Q: What does MACE-MPA-0 (machine-learned potential) give for rhombohedral ordered Hg0.2Mg0.8S0.6Se0.4 (R3m, #160)?
A: The bulk modulus is 50 GPa.

Task: estimate the HSEsol result for InGa3Se4 (P3m1).
Answer: calculated band gap 1.3 eV

Task: estimate the EAM (force field) result for orthorhombic TaW (Cmmm, #65) ((100) plane strained biaxially by -2.4%) (remark: without LO-TO splitting).
Answer: highest zone-center phonon 205 cm-1

Q: What does r²SCAN give for tetragonal TaWCo6 (P4/mmm, #123) ((001) plane strained biaxially by -3.6%)?
A: The density of states within about 0.2 eV of the Fermi level is 0.906 states/eV per atom.

Q: What does r²SCAN give for tetragonal SrLaCuO4 (I4mm, #107)?
A: The density of states within about 0.2 eV of the Fermi level is 0.262 states/eV per atom.

Task: estimate the LDA result for monoclinic RuIrCu4Al6 (P2/m, #10).
Answer: density of states within about 0.4 eV of the Fermi level 0.353 states/eV per atom

Task: estimate the PET-OMAD-S (machine-learned potential) result for orthorhombic sodium oxide (Na2O) (Pnma, #62) (+2% [100] uniaxial strain).
Answer: energy relative to the unstrained cell 1.265 meV/atom and uniaxial stress, positive in tension 1.563 GPa

Q: What does vdW-DF-C09 give for monoclinic MoV3O8 (Cm, #8) (pressurized to 12 GPa)?
A: The volume is 11 Å³/atom.

Task: estimate the PET-OMAD-S (machine-learned potential) result for trigonal ZrSi3C3Sn (P3m1, #156).
Answer: formation energy 0.3 eV/atom

Task: estimate the rigid-ion Morse (force field) result for Ca2TiSnO6 (Pmm2) (remark: doubtful).
Answer: lowest optical phonon at the zone centre (negative if imaginary) 72.15 cm⁻¹

Task: estimate the GGA-PBEsol result for SiGe (R3m) (+1% biaxial strain in the (0001) plane).
Answer: strain normal to the (0001) plane -0.407 %

Q: What does GGA-PBEsol give for cubic Ba2TiSnO6 (Fm-3m, #225) ((001) plane strained biaxially by -1.2%)?
A: The energy relative to the unstrained cell is 4.369 meV/atom and the mean in-plane stress, positive in tension is -4.218 GPa.

Q: What does GGA-PBE give for tetragonal molybdenum monoarsenide (MoAs) (I4_1md, #109) (constrained to the NbAs lattice)?
A: The density of states within about 0.2 eV of the Fermi level is 0.748 states/eV per atom and the mean Fermi velocity is 3.348 10⁵ m/s.

Task: estimate the GFN1-xTB (tight binding) result for Chevrel-phase NaMo6Se8 (pressurized to 4 GPa).
Answer: density of states within about 0.4 eV of the Fermi level 0.786 states/eV per atom

Task: estimate the MACE-MPA-0+D3(BJ) (machine-learned potential) result for HgZnS2 (P63mc) (remark: without LO-TO splitting).
Answer: highest zone-center phonon 323 cm-1

Q: What does SevenNet-0 (machine-learned potential) give for Sn6C5Ge (P3m1) (remark: without LO-TO splitting)?
A: The highest zone-center phonon is 682 cm-1.